DFT results

formula; space group; system; method; remark; result
monoclinic HfO2; P21/c; interstitial Ru, net spin 1 μB at charge +1 and 0 μB at charge 0; HISS; "the host also self-traps holes; such values missed their lab check"; "photon energy of vertical emission on hole capture at charge 0, if radiative 3.77 eV; vertical photoionisation energy for hole release from charge state +1 5.69 eV"
4H-silicon carbide; #186; Ta_i defect, net spin 1 μB at charge +2 and 0 μB at charge +1; r²SCAN; such energies were too low in their lab check; "photon energy of vertical emission on electron capture at charge +2, if radiative 1.04 eV; vertical optical ionization energy, electron to the conduction band, initial charge state +1 1.64 eV; photon energy of vertical emission on hole capture at charge +1, if radiative 0.96 eV; vertical photoionisation energy for hole release from charge state +2 1.57 eV"
diamond cubic silicon; -; Ca_i defect, net spin 1 μB at charge +1 and 2 μB at charge 0; r²SCAN; "the spin is unsure; such energies were too low in their lab check"; "photon energy of vertical emission on hole capture at charge 0, if radiative 0.74 eV; vertical photoionisation energy for hole release from charge state +1 0.76 eV"
monoclinic zirconia; -; Hg_Zr defect, net spin 0 μB at charge 0 and 1 μB at charge -1, in a metastable form at charge -1; HISS; "one charge is never the lowest (negative U); the host also self-traps holes; such values missed their lab check"; "photon energy of vertical emission on hole capture at charge -1, if radiative 3.14 eV; vertical photoionisation energy for hole release from charge state 0 6.11 eV"